| crystal | space group | case | method | remark | result |
|---|---|---|---|---|---|
| BiIn2GaS6 | No. 11 | - | HISS+SOC | - | theoretical min. direct gap 2.669 eV |
| Zr6C5(110) surface | No. 12 | 9.5-Å-thick slab | DFT (r2SCAN) | - | mean nearest-neighbor separation 2.199 angstrom; geometric slab thickness excluding atomic radii 8.484 angstrom; min. internuclear distance 2.116 angstrom |
| Fe3Ge | No. 221 | Mn(Ge), 1 of 8 replaced | DFT (PBEsol) | doubtful | electronic density of states near the Fermi level (within about 0.4 eV) 0.890 states/eV per atom; spin polarisation of the electronic states near the Fermi level -41.32 %; net spin magnetization integrated over the cell 46.13 μB; largest atomic spin magnetic moment 2.917 μB |
| AgCuIn2Te4(100) surface | No. 121 | 15.8-Å-thick slab | DFT (r2SCAN) | - | ionization potential (IP) 5.30 eV |